Computed values

crystal & space group & system & theory & remark & result \\
\hline
Si(001)–SiO$_{2}$ interface & - & Si atom (bonded to 4 O at 1.61 to 1.63 Å; 3.0 Å from the defect's centre; 5.3 Å into the amorphous SiO2 from the interface) at a Si dangling bond (backed by three O) (charge 0; spin moment 1 μB; 3.1 Å into the amorphous SiO2 from the interface) in a stack & PBEsol ΔSCF on HSE06 geometries & atoms' shifts narrowly missed their lab check; one small model of the interface; the mean of any spin-split line; the frozen core made Si's shifts 12% too large in test molecules & Si 2p CLS vs. the same atom with the defect absent -0.05 eV \\
diamond cubic Si & Fd-3m & In on Si's site next to interstitial H, charge 0, atom: Si with 3 Si at 2.33 Å and 1 In at 2.51 Å, 2.5 Å from the defect & r²SCAN ΔSCF & such values missed their lab check; one k-point can split like atoms by about 0.3 eV; the frozen core may make Si's shifts 10 to 20% too large & Si 2p binding energy shift with respect to the pristine bulk -0.46 eV; Si 2p BE shift due to initial-state effects, relative to the perfect lattice -0.39 eV; core-hole screening component of the silicon 2p XPS chemical shift vs. the defect-free crystal -0.07 eV \\
SiO$_{2}$/4H-SiC (polar faces, model 3) & - & Si atom (bonded to 4 C at 1.86 to 1.99 Å; 0.8 Å into the 4H-SiC from the interface at the Si face (0001) of 4H-SiC) in a stack & HSE06 ΔSCF & atoms' shifts narrowly missed their lab check; one small model of the interface; the frozen core made Si's shifts 12% too large in test molecules & Si 2p chemical shift from the average binding energy in the bulk-like region of the 4H-SiC -0.08 eV \\